DFT results

Compound  Space group  System  Functional  Remark  Result
Na3O4Pu  Fmmm  +3.6% biaxial strain in the (001) plane  AM05+U  -  largest spin moment on one atom 3.633 μB
HfMoO8TiZr  P222  -  r2SCAN meta-GGA  -  net magnetic moment 0.17 μB per atom
CABB  Fm-3m  +1% biaxial strain in the (111) plane  TPSS  -  energy relative to the unstrained cell 0.556 meV/atom; mean in-plane stress, positive in tension 0.258 GPa
lead iron tantalate  Pmm2  +2% uniaxial strain along [001], other dimensions held  HSE06 hybrid DFT  not the ground state  computed band gap 2.36 eV
N2NbO6Sr4Ta  Amm2  -  HSE06 hybrid DFT  -  computed smallest direct gap 1.891 eV; median energy of the optical transitions 8.533 eV
CH8N4O4Te  P-1  -1% biaxial strain in the (100) plane  HSE06+D3(BJ)  -  mean electron effective mass 0.93 electron masses
ordered Sc0.75In0.25N  C2/c  +1.5% biaxial strain in the (001) plane  r2SCAN meta-GGA  -  hole mass (harmonic mean over directions) 0.551 m_e; energy relative to the unstrained cell 7.199 meV/atom; mean in-plane stress, positive in tension 6.707 GPa
pyrite platinum pernitride  -  -1.6% biaxial strain in the (001) plane  HSE06 hybrid DFT  -  volume 8.9 Å³ per atom
Pb3STe2  Immm  -  HSE06 hybrid DFT  -  computed band gap 0.94 eV
Cu3IrPt2  Pmmm  on the lattice of CoPt2Cu3  r2SCAN meta-GGA  -  bulk modulus 279 GPa
Al7As4Sb3  R3  -  r2SCAN meta-GGA  -  transverse speed of sound in a polycrystal 3.131 km/s; elastic Debye temperature 351.6 K
KLiZn3O4  Cm  +0.5% biaxial strain in the (001) plane  PET-MAD-S 1.6 (machine-learned potential)  -  volume 12.3 Å³ per atom